Calculated properties

cluster of 3 Pd atoms on the clean β-Mo2N(001) surface, most stable structure located, not reacted with the substrate by DFT (PBEsol) (remark: the same calculation in r2SCAN+rVV10 missed its lab check; rests on an intact structure that is metastable against reacting with the surface) → detachment energy of one atom to an isolated adatom 0.34 eV
OH-terminated disordered RuO2 layer on Ru(0001) at 3.8 OH/nm², modelling native ruthenium oxide, butanethiol adsorbed, at a gas pressure of 10 Pa, in a 1.57 nm² simulation cell by transition-state theory on rev-vdW-DF2//r²SCAN+rVV10 (remark: not checked against measurements; its electronic state is in doubt; one patch of a glass that a learned potential made) → common logarithm of the fraction of sites occupied by the intact molecule at equilibrium at 250 °C, disregarding reactions -1.2
perovskite BaSnO3, (001) film at +1% biaxial strain, space group Fmmm, pseudocubic axes a ≤ b by DFT (LDA) (remark: the same calculation in PBEsol on the r2SCAN+rVV10 structure missed its lab check; its symmetry isn't settled) → a-axis high-frequency permittivity ε∞ 4.88, bb component of the electronic dielectric tensor 4.89, electronic (ion-clamped) permittivity along c 4.85
first intermediate of Ge–O bond scission in Ge(OH)2F-OGe(OH)3 (GeO2 cluster model) by H3PO4 in water, 3 further explicit waters, etchant at 1 mol/L, associative path; at this point: adduct by ωB97M-V/SMD//B3LYP-D4 → Ge-O Wiberg bond order (bond to the leaving group) 0.70, net atomic charge of the germanium centre from intrinsic atomic orbitals 1.79 e, net atomic charge of the leaving O from IAO population analysis -0.94 e